HSE06 on r²SCAN+rVV10 geometries predicts that Zn/Zr co-substituted AlN in the layered hexagonal phase, kept flat, with cation-site fractions of 8.33% and 8.33%, respectively (clamped to the wurtzite phase's (0001) plane at +1% biaxial strain, one quasi-random Al40Zn4Zr4N48 cell) (remark: not checked against measurements) has a highest occupied level with respect to that of the wurtzite film, using the anions for alignment of 0.87 eV and a conduction band minimum relative to that of the wurtzite film, aligned at the anions of 0.29 eV. HSE06-D3(BJ)//r²SCAN+rVV10 with a CCSD(T) cluster correction gives the reaction O-AlMe2* + H2O2 → O-AlMe(OMe)* + H2O (oxidant's insertion; following O-H* + AlMe3 → O-AlMe2* + CH4; the grafted Al is bonded to one O and one OH of the surface) on α-cristobalite SiO2(101) with 4.9 single silanols per nm² (1.63 nm² cell) (remark: not checked against measurements) a binding energy of the reactant to the surface (negative if bound) of -0.78 eV, a net energy change from isolated reactants to isolated products of -4.38 eV, a reaction energy from isolated reactants to adsorbed products (before desorption) of -4.95 eV and a gaseous product desorption energy of 0.57 eV. HSE06 (partly with r²SCAN force constants) + T-matrix and Boltzmann transport predicts that As on Hf's site in monoclinic HfO2 (space group P21/c) (charge +1, no free-carrier scattering, 1e20 defects/cm³, 300 K, relaxation-time approximation) (remark: the same calculation in r2SCAN missed its lab check on dopants that give free carriers; the defect's scattering is probably a little low; the host's anharmonic force constants fit less well than usual) has a vibrational frequency below which modes carry 50% of the phonon heat flux of 2.1 THz and a phonon mean free path (MFP) at which cumulative κ reaches 50% of the total of 41 nm. r²SCAN+rVV10 predicts that a Si atom (bonded to 4 H, and to O of the surface) of intact adsorbed SiH4 on bare monoclinic ZrO2(-111) (coverage 0.75 per nm²) (remark: at best metastable, as a reacted form is lower) has a min. Si-H bond distance of 1.48 Å, a longest Si–H bond length of 1.64 Å, a Si–O(surf) bond length of 1.73 Å and a height z (z = 0 at the top heavy atom of the adsorbate-free surface) of 1.1 Å. r²SCAN on HSE06 geometries gives Si-site S in zinc-blende SiGe (an ordered alloy, charge +1, spin 1/2, about Td symmetry, nucleus: Ge with 4 Si at 2.39 to 2.40 Å, 3.93 Å from the atom with the most spin, mean of 12 alike) a net unpaired spin inside the atomic Voronoi polyhedron of 0.003 electrons. LC-ωPBE-D3(BJ)/SMD//B3LYP-D4 predicts that the aqueous cleavage of the Si-O bond of Si(CH3)(OH)2-OH (a cluster model of a low-k organosilicate) by water (3 further explicit waters, in pure water, associative path) (remark: this method missed its lab check; the change with temperature is unreliable) has a log₁₀(k_TST/s⁻¹) per bond (pure H₂O, 80 °C) of -5.9 and a log₁₀(k_TST/s⁻¹) per bond (pure H₂O, 160 °C) of -4.1. DD-RSH-CAM predicts that Al-site Rh in zinc-blende AlSb has an emission bandwidth at 300 K for hole capture by a center of charge -2 of 0.29 eV. HISS predicts that a missing O atom near the interface of noncrystalline SiO2 with the β-Ga2O3(-201) surface (5.8 Å into the amorphous SiO2 from interface 2, at a site bonded to 2 Si) (remark: one site in one model; not converged with the cell's size; the same calculation in HSE06 missed its lab check) has a Fermi-level position of the +2/0 charge-state crossover above the β-Ga2O3 VBM of 3.48 eV.